Computed values

## MoVS2Te2 [P3m1, No. 156], neutral vanadium-site vacancy, 24-atom cell
PBE+D3(BJ) results
density of states within about 0.4 eV of the Fermi level: 0.343 states/eV per atom
spin polarisation near the Fermi level: 1.57 %
net spin moment of the cell: 0.439 μB
largest spin moment on one atom: 0.125 μB